Computed values

With r2SCAN+rVV10, we obtain for the etch step Cl2(g) → 2 Cl (each on 1 Al) (Cl2 breaking its Cl-Cl bond) on bare Al(111) (1.10 nm² cell) a zero-point energy correction to the reaction energy, from separated reactants to product of 0.02 eV.